formula	space group	case	method	remark	result
cubic aluminium	Fm-3m	substitutional-interstitial Ru-O pair (Ru on the Al site), supercell, N_sites = 108	RPBE on rescaled r²SCAN geometries	not checked against measurements; may not be converged with the k-mesh	Eb of the most stable configuration found (Eb > 0 for attraction) 0.033 eV
cubic metallic rhodium	Fm-3m	substitutional-interstitial Al-N pair (Al on the Rh site), supercell, N_sites = 108	PBEsol on rescaled r²SCAN geometries	not checked against measurements	Eb of the most stable configuration found (Eb > 0 for attraction) 0.134 eV
cubic molybdenum	Im-3m	substitutional-interstitial Ru-H pair (Ru on the Mo site), 108-site cell, d_pair = 4.76 Å, 1 host neighbor in common, CN(H–Mo) = 4	PBEsol on rescaled r²SCAN geometries	not checked against measurements	binding energy Eb (positive values indicate an attractive interaction) 0.018 eV
one S atom on free-standing monolayer 1H-WS2 with two S vacancies, one in each face and as close as they can be	-	-	HSE06-D3(BJ) on r²SCAN+rVV10 geometries	barely checked against measurements	binding energy at the most stable site (relative to the free atom, positive if bound) 6.38 eV; lowest-energy-site energy relative to adsorption on the pristine layer -4.45 eV
single Hf atom on freestanding monolayer 1H-MoTe2 with an O_Te substitutional defect in the upper face	-	-	HSE06+rVV10 on r²SCAN+rVV10 geometries	the same calculation in r2SCAN+rVV10 missed its lab check; the atom pulls one of the sheet's from its place	binding energy at the most stable site, relative to the free atom (positive = bound) 6.63 eV; most favorable site energy, adatom on the perfect sheet as reference -4.42 eV
one Mn atom on free-standing monolayer h-BN with a single B vacancy, at 4% biaxial tension	-	-	rev-vdW-DF2 on r²SCAN+rVV10 geometries	the same calculation in r2SCAN+rVV10 missed its lab check	binding energy at the most stable site, relative to the free atom (positive = bound) 8.62 eV; saddle-point energy for permeation relative to the free atom -8.38 eV; most favorable site energy, adatom on the perfect sheet as reference -8.46 eV; energy change from an adatom on the pristine sheet to the transition state for crossing the sheet -8.22 eV
single Zn atom on freestanding monolayer 1H-WSe2 with an O_Se substitutional defect in the upper face	-	-	RPBE on r²SCAN+rVV10 geometries	the same calculation in r2SCAN+rVV10 missed its lab check	binding energy at the most stable site, relative to the free atom (positive = bound) -0.22 eV; saddle-point energy for permeation relative to the free atom 5.01 eV; most favorable site energy, adatom on the perfect sheet as reference 0.09 eV; energy change from an adatom on the pristine sheet to the transition state for crossing the sheet 4.89 eV
isolated Sr atom on defective free-standing ML 1T-HfS2 (one V_S, upper S sublayer)	-	-	r²SCAN+rVV10	this method missed its lab check	binding energy at the most stable site, relative to the free atom (positive = bound) 3.57 eV; ΔE at the most stable site vs. bulk Sr -1.60 eV; most favorable site energy, adatom on the perfect sheet as reference 0.10 eV
NiSi	Pnma	As-N pair (As on Si's site and N off-centre on a vacant Ni site), MnP type structure, 96-site supercell, 3.14 Å apart, on lattice sites 2.39 Å apart, sharing no host neighbours, N beside 3 Si and 1 Ni	PBEsol on rescaled r²SCAN geometries	not checked against measurements; may include binding to the vacancy beside N; the interaction reaches far, so further shells and periodic images may matter	binding energy Eb (positive values indicate an attractive interaction) 0.255 eV
one N atom on free-standing monolayer h-BN with a four-atom hole (one N and its three neighbours)	-	-	r²SCAN+rVV10	barely checked against measurements	binding energy at the most stable site (relative to the free atom, positive if bound) 7.51 eV; energy relative to ½ N2, at its deepest site -2.74 eV; lowest-energy-site energy relative to adsorption on the pristine layer -7.34 eV
RuAl	Pm-3m	F-O pair (F off-centre on a vacant Ru site and interstitial O), CsCl type structure, 108-site supercell	RPBE on rescaled r²SCAN geometries	not checked against measurements; may include binding to the vacancy beside F	Eb of the most stable configuration found (Eb > 0 for attraction) 1.196 eV
hexagonal elemental ruthenium	P6_3/mmc	substitutional-interstitial Mn-H pair (Mn on the Ru site), supercell of 96 sites, pair distance 3.55 Å, 2 shared host neighbours, H with 6 neighbouring Ru	PBEsol on rescaled r²SCAN geometries	not checked against measurements; the functionals find different magnetic states	binding energy Eb (positive values indicate an attractive interaction) 0.007 eV